formula, case, method, remark, result
"layered hexagonal (held flat) AlN with Sc on 50% of the cation sites, with the dopants confined to every second basal plane", "stress-free, Al24Sc24N48 cell", HSE06 on r2SCAN+rVV10 geometries, not checked against measurements, energy referenced to the wurtzite polymorph 60.8 meV per formula unit
bare Mo(110), "surface Mo atom (bonded to H and 10 Mo, and to 3 C of the adsorbate; 0.2 Å above the adsorbate-free surface's top heavy atom) beside reacted Mo(C6H6)2 (split into C12H11Mo (on Mo) and H (on Mo)), coverage 0.89 per nm²", r2SCAN on r2SCAN+rVV10 geometries, other products may be lower, "ground-state Bader charge of Mo 0.46 e; Q_Bader of Mo (final state, incl. core-hole charge) 0.00 e"
gaseous Ru(Me-amd)(CO)2, "name: dicarbonyl(N,N'-dimethylacetamidinato)ruthenium", ωB97M-V//ωB97X-D3(BJ), -, "ΔE_relax (anion, neutral geometry → anion geometry) -0.17 eV"
the gas-phase dissociative ionization e⁻ + MoO(OEt) → Mo(OEt) + O⁺ + 2 e⁻, -, CCSD(T)//ωB97X-D3(BJ), not checked against measurements; a large triples correction, 0 K thermochemical threshold energy 20.40 eV
step from IrF* + H* to Ir* + HF* on the IrSi(011) slab terminated by silicon (axes chosen so that c > a > b), -, r2SCAN+rVV10//rev-vdW-DF2, "the same calculation in rev-vdW-DF2 missed its lab check; the saddle is only one stage's, and another may be higher; DFT didn't follow the whole path", activation energy Ea (reference: reactants adsorbed separately) 0.79 eV
Hf0.5Zr0.5O2 (polar orthorhombic Pca2₁) doped with Ca on 3.12% of the cation sublattice and charge-balanced by vacancies on 1.56% of O sites, "Zr16Hf15CaO63 SQS (one configuration), (111) film strained biaxially by -2%, collective polarization reversal with role reversal of polar and spacer layers", PBEsol, not checked against measurements, "ferroelectric switching barrier 43.8 meV per formula unit; energy of the polarization-reversed state with respect to the starting state, for a fixed dopant arrangement 26.5 meV per formula unit; spontaneous polarisation along c, taken as half the switched charge 51.9 μC cm⁻²"
"CH3CHCHC(ads) on TiSi2(021) (C49 structure, Si termination, a < c < b)", -, optB88-vdW//rev-vdW-DF2, the same calculation in rev-vdW-DF2 missed its lab check, "E_f (vs. CH4(g), H2(g)) 3.37 eV"
"brookite TiO2(010) (Pbca, free-standing slab, 5 cation layers)", "orientation given in the axes of a 9.2 × 5.4 × 5.1 Å cell, both faces clean", PBEsol on r2SCAN+rVV10 geometries, not checked against measurements, surface energy γ (mean of both faces) 0.95 J m⁻²; abs(E_vac(top face) − E_vac(bottom face)) 0.00 eV